Computed values

Formula & Space group & System & Method & Remark & Result \\
\hline
Al$_{2}$CuIr & P6$_{3}$mc, No. 186 & - & PET-OMat-S (machine-learned potential) & - & elastic constant C44 33.19 GPa \\
Ni$_{5}$Pt$_{2}$ & R$\bar{3}$m, No. 166 & - & PET-OMat-S (machine-learned potential) & - & shear modulus (Hill average) 94.58 GPa; Young's modulus (Hill average) 247.3 GPa; elastic constant C11 369.1 GPa; elastic constant C12 161.0 GPa; elastic constant C13 127.3 GPa; elastic constant C33 360.6 GPa \\
Zr$_{2}$SSe$_{2}$Te & P3m1, No. 156 & phosphorus atom occupying a selenium lattice site (site 4 of 4), 1 in 12 & r²SCAN+D3(BJ) & doubtful & density of states within about 0.4 eV of the Fermi level 0.324 states/eV per atom \\
AlSc$_{4}$N$_{5}$ & I4/mmm, No. 139 & (110) surface plane, 6.7 Å film & DFT-LDA & - & electron affinity 3.27 eV \\
MoSSe & Pm, No. 6 & sheet, 1 layer & PBE+D3(BJ) & - & cleavage energy 0.56 J/m² \\
PtCu2 & C2/m & (100) surface, 7.9 Å film & PET-MAD-S 1.6 (machine-learned potential) & - & surface energy 2.04 J/m² \\
GaAl$_{5}$In$_{3}$N$_{9}$ & P3, No. 143 & far pair & DFT (PBE) & - & interaction energy of the pair (negative for attraction) 0.016 eV \\
PdTa2N3Br3 & Cm & - & DFT-LDA & - & mean electron effective mass 2.02 electron masses \\
LuY$_{3}$O$_{6}$ & R3, No. 146 & neutral fluorine interstitial, 30-atom cell, from the pure elements & revPBE & doubtful: it includes the strain energy of another functional's geometry & formation energy -0.70 eV \\
Li2Ga2SeS3 & Cm & - & r2SCAN meta-GGA & doubtful: it includes the strain energy of another functional's geometry & formation energy -1.01 eV per atom \\
ReNbSi & P31m, No. 157 & neutral rhenium antisite on the silicon site (6-fold site), 27-atom cell, from the pure elements & DFT (PBEsol) & doubtful: it includes the strain energy of another functional's geometry & formation energy 2.60 eV \\
NbP & I4$_{1}$md, No. 109 & - & DFT-LDA & doubtful: it includes the strain energy of another functional's geometry & formation energy -1.09 eV per atom \\
Ba2ZnMoO6 & Fm-3m & - & DFT (PBE) & - & formation energy -2.33 eV per atom \\
In$_{4}$As$_{2}$PSb & I$\bar{4}$, No. 82 & - & DFT (PBEsol) & doubtful & elastic Debye temperature 227.4 K \\
Nb & I4/mmm, No. 139 & neutral niobium self-interstitial, under +1.5% of biaxial strain in the (001) plane, 32-atom cell & DFT (PBEsol) & - & largest shift of a host atom 1.153 Å \\
Cs2PdCl4 & P4/mmm & neutral Cl vacancy, 28-atom cell, from the pure elements & DFT (PBE) & doubtful: it includes the strain energy of another functional's geometry & formation energy 2.30 eV \\